Calculations on As in an interstitial position in stibnite antimony sulfide in Pnma with r2SCAN+rVV10 yield a Bader charge on As for defect charge state q = +5 of 0.82 e, a Bader charge on As for defect charge state q = +3 of 0.67 e, a Bader charge on As for defect charge state q = +1 of 0.51 e, a Bader charge on As for defect charge state q = -1 of -0.11 e and a Bader charge on As for defect charge state q = -3 of -0.13 e.